DFT results

According to r²SCAN with semicore states, an O atom (bonded to 1 In, 1 Ga and 1 Zn at 1.83 to 2.25 Å) in amorphous InGaZnO4 (defect-free, quenched sample 5) (remark: such values missed their lab check; a learned potential made the glass) has a ¹⁷O quadrupolar coupling constant C_Q of 5.85 MHz. According to LAK on r²SCAN geometries, an O atom (bonded to 3 In and 1 Zn; 3.48 Å from the defect) at interstitial H (charge -1; as H on metal; nearest metals In at 1.9 Å, In at 1.9 Å, Zn at 2.8 Å, Zn at 2.9 Å and In at 3.1 Å) in amorphous In-Zn oxide (In:Zn = 5:1) (remark: such values missed their lab check; a learned potential made the glass; usually not the lowest form at this charge; includes a lasting rearrangement of the glass) has a ¹⁷O quadrupolar coupling constant C_Q of -2.59 MHz. At the HSE06 on r²SCAN geometries level, an O atom (bonded to 3 Ga; 3.45 Å from the defect) at an O vacancy (charge +2; the missing O was bonded to 3 Ga; nearest metals Ga at 2.4 Å, Ga at 2.5 Å, Ga at 2.6 Å, Ga at 3.5 Å and Ga at 3.5 Å) in amorphous Ga2O3 (remark: such values missed their lab check; a learned potential made the glass; includes a lasting rearrangement of the glass) shows a ¹⁷O quadrupolar coupling constant C_Q of 5.89 MHz. According to LAK on r²SCAN geometries, an O atom (bonded to 2 In and 1 Ga; 2.81 Å from the defect) at an O vacancy (charge 0; the missing O was bonded to 4 In; nearest metals In at 1.7 Å, In at 2.1 Å, In at 2.2 Å, In at 2.4 Å and Ga at 3.4 Å) in amorphous mixed oxide of indium, gallium and zinc in the atomic proportions 3:1:2 (remark: such values missed their lab check; a learned potential made the glass; includes a lasting rearrangement of the glass) has a ¹⁷O quadrupolar coupling constant C_Q of 3.88 MHz. According to LAK on r²SCAN geometries, an O atom (bonded to 1 In and 3 Zn; 3.47 Å from the defect) at an O vacancy holding two H (charge +2; as one H on metal and a hydroxyl; the missing O was bonded to 2 In and 1 Ga; nearest metals Ga at 1.7 Å, In at 2.1 Å, Zn at 3.2 Å, In at 3.3 Å and Zn at 3.4 Å) in amorphous mixed oxide of indium, gallium and zinc in the atomic proportions 5:1:6 (remark: such values missed their lab check; a learned potential made the glass) has a ¹⁷O quadrupolar coupling constant C_Q of 2.66 MHz. At the HSE06 on r²SCAN geometries level, an O atom (bonded to 2 Ga and 1 Zn; 2.58 Å from the defect) at an O vacancy (charge 0; the missing O was bonded to 2 In, 1 Ga and 1 Zn; nearest metals In at 1.8 Å, In at 1.9 Å, Ga at 2.2 Å, Zn at 2.5 Å and Ga at 3.6 Å) in amorphous mixed oxide of indium, gallium and zinc in the atomic proportions 1:3:2 (remark: such values missed their lab check; a learned potential made the glass; the sign means little, as η is near 1) shows a ¹⁷O quadrupolar coupling constant C_Q of -4.74 MHz. At the r2SCAN meta-GGA level, an O atom (bonded to 1 In and 2 Ga; 2.77 Å from the defect) at an O vacancy holding two H (charge 0; as two H on metals; the missing O was bonded to 2 In and 2 Ga; nearest metals Ga at 2.1 Å, In at 2.1 Å, Ga at 2.2 Å, In at 2.5 Å and Ga at 3.3 Å) in a-In-Ga-O (cation ratio In:Ga = 3:1) (remark: such values missed their lab check; a learned potential made the glass) shows a ¹⁷O quadrupolar coupling constant C_Q of 5.19 MHz and an asymmetry ηQ of the quadrupole coupling tensor of 0.37. According to HSE06 on r²SCAN geometries, an O atom (bonded to 2 In, 1 Ga and 1 Zn; 3.24 Å from the defect) at interstitial H (charge +1; as a hydroxyl; nearest metals Zn at 2.6 Å, In at 2.6 Å, In at 2.6 Å, Zn at 3.0 Å and Ga at 3.0 Å) in amorphous mixed oxide of indium, gallium and zinc in the atomic proportions 2:1:1 (remark: such values missed their lab check; a learned potential made the glass) has a ¹⁷O quadrupolar coupling constant C_Q of -3.92 MHz. At the HSE06 on r²SCAN geometries level, an O atom (bonded to 4 In; 3.34 Å from the defect) at an O vacancy (charge 0; the missing O was bonded to 3 In; nearest metals In at 1.9 Å, In at 2.0 Å, In at 2.3 Å, In at 3.5 Å and In at 3.8 Å) in amorphous mixed oxide of indium, gallium and zinc in the atomic proportions 10:1:1 (remark: such values missed their lab check; a learned potential made the glass; it may ionize in a larger cell) shows a ¹⁷O quadrupolar coupling constant C_Q of 2.71 MHz. At the r2SCAN meta-GGA level, an O atom (bonded to 3 In at 2.03 to 2.18 Å) in amorphous In-Ga-Zn oxide (In:Ga:Zn = 4:2:3) (defect-free, quenched sample 6) (remark: such values missed their lab check; a learned potential made the glass) shows a ¹⁷O quadrupolar coupling constant C_Q of 5.12 MHz and an asymmetry ηQ of the quadrupole coupling tensor of 0.38. At the HSE06 on r²SCAN geometries level, an O atom (bonded to 1 In and 3 Zn; 2.94 Å from the defect) (the lower in coupling of 2 such) at an O vacancy (charge 0; the missing O was bonded to 1 In and 4 Zn; nearest metals Zn at 1.7 Å, Zn at 1.7 Å, In at 2.3 Å, Zn at 2.3 Å and Zn at 2.4 Å) in amorphous In-Zn oxide (In:Zn = 1:5) (remark: such values missed their lab check; a learned potential made the glass; it may ionize in a larger cell) shows a ¹⁷O quadrupolar coupling constant C_Q of -2.74 MHz. At the r2SCAN meta-GGA level, an O atom (bonded to 2 Ga and 1 Zn at 1.86 to 1.98 Å) in a-Ga-Zn-O (cation ratio Ga:Zn = 2:1) (defect-free, melt-quenched sample 1) (remark: such values missed their lab check; a learned potential made the glass) shows a ¹⁷O quadrupolar coupling constant C_Q of 3.67 MHz and an asymmetry ηQ of the quadrupole coupling tensor of 0.65. At the LAK on r²SCAN geometries level, an O atom (bonded to 1 Ga and 3 Zn at 1.88 to 2.33 Å) in amorphous mixed oxide of indium, gallium and zinc in the atomic proportions 1:1:4 (defect-free, melt-quenched sample 1) (remark: such values missed their lab check; a learned potential made the glass) shows a ¹⁷O quadrupolar coupling constant C_Q of 2.54 MHz. At the LAK on r²SCAN geometries level, an O atom (bonded to 1 In and 3 Zn; 2.91 Å from the defect) at an O vacancy holding one H (charge +1; as H on metal; the missing O was bonded to 2 In and 2 Zn; nearest metals Zn at 1.9 Å, In at 2.1 Å, In at 2.3 Å, Zn at 2.9 Å and Zn at 3.5 Å) in a-In-Zn-O (cation ratio In:Zn = 1:2) (remark: such values missed their lab check; a learned potential made the glass) shows a ¹⁷O quadrupolar coupling constant C_Q of 2.22 MHz.